Simulation summary

r2SCAN+rVV10 run on VFeSb (space group F-43m) finished: ρ_calc = 7.73 g/cc, decomposition energy (negative if stable) = 64 meV/atom, atomization energy per atom = 4.35 eV per atom, D(EF) = 0.12 per eV per atom
r2SCAN run on Sc2Ir3Bi (space group P4/nmm) finished: ρ_calc = 12.38 g/cc, decomposition energy (negative if stable) = 232 meV/atom, atomization energy per atom = 5.85 eV per atom, D(EF) = 0.37 per eV per atom
r2SCAN+rVV10 run on Ba4AsTe2Br (space group I4/mmm) finished: ρ_calc = 4.88 g/cc, decomposition energy (negative if stable) = 24 meV/atom, atomization energy per atom = 4.29 eV per atom
r2SCAN+U run on triclinic Ni11Fe2O14 (space group P-1) finished: ρ_calc = 6.37 g/cc, decomposition energy (negative if stable) = 35 meV/atom
r2SCAN+rVV10 run on monoclinic NaYGeS3 (space group P21/m) finished: ρ_calc = 3.45 g/cc, atomization energy per atom = 4.61 eV per atom
r2SCAN run on Nd2Sc13Hf15N30 (space group C2/m) finished: ρ_calc = 9.29 g/cc, decomposition energy (negative if stable) = 31 meV/atom, D(EF) = 0.22 per eV per atom
r2SCAN run on cubic Ti3Ru4Ge (space group Im-3m) finished: ρ_calc = 9.15 g/cc, decomposition energy (negative if stable) = 12 meV/atom, atomization energy per atom = 6.17 eV per atom, D(EF) = 0.10 per eV per atom
r2SCAN+rVV10 run on monoclinic Ag2CdGeTeSe3 (space group Cm) finished: ρ_calc = 5.84 g/cc, decomposition energy (negative if stable) = 40 meV/atom, atomization energy per atom = 3.08 eV per atom
r2SCAN run on trigonal MgNi3Ga2 (space group P-3m1) finished: ρ_calc = 7.58 g/cc, decomposition energy (negative if stable) = 21 meV/atom, atomization energy per atom = 3.89 eV per atom, D(EF) = 0.49 per eV per atom
r2SCAN+rVV10 run on monoclinic BiAlS3 (space group Pm) finished: ρ_calc = 4.39 g/cc, atomization energy per atom = 3.90 eV per atom
r2SCAN+rVV10 run on orthorhombic Sr3Bi2O (space group Cmcm) finished: ρ_calc = 6.32 g/cc, decomposition energy (negative if stable) = 42 meV/atom, atomization energy per atom = 3.96 eV per atom, D(EF) = 0.15 per eV per atom
r2SCAN+rVV10 run on rhombohedral FeZr6Br12 (space group R-3) finished: ρ_calc = 4.99 g/cc, decomposition energy (negative if stable) = 59 meV/atom, atomization energy per atom = 4.48 eV per atom, D(EF) = 0.27 per eV per atom
r2SCAN+rVV10 run on Al12C5S8 (space group I-4) finished: ρ_calc = 2.64 g/cc, atomization energy per atom = 5.15 eV per atom
r2SCAN run on tetragonal Ag20Bi2RhThF32 (space group I-42m) finished: ρ_calc = 7.05 g/cc, decomposition energy (negative if stable) = 59 meV/atom, atomization energy per atom = 3.46 eV per atom
r2SCAN+rVV10 run on orthorhombic Y5Ge2Sb2 (space group Cmce) finished: ρ_calc = 5.85 g/cc, decomposition energy (negative if stable) = 7 meV/atom, atomization energy per atom = 5.10 eV per atom, D(EF) = 0.77 per eV per atom
r2SCAN run on tetragonal MnInN2 (space group I-42d) finished: ρ_calc = 6.01 g/cc, decomposition energy (negative if stable) = 188 meV/atom, atomization energy per atom = 3.95 eV per atom, D(EF) = 0.25 per eV per atom